Simulation summary

Formula, Case, Functional, Remark, C_Q(⁶⁷Zn) [MHz], EFG asymmetry parameter η
amorphous InGaZnO4, "Zn atom (neighbours O at 2.00, 2.01, 2.03, 2.03 and 2.17 Å; nearest metal In at 3.04 Å; 2.41 Å from the defect) at interstitial H (charge +1; as a hydroxyl; nearest metals Zn at 2.3 Å, Zn at 2.4 Å, Zn at 2.5 Å, In at 2.5 Å and In at 2.7 Å)", HSE06 on r2SCAN geometries, such values missed their lab check; a learned potential made the glass, 11.1, 0.88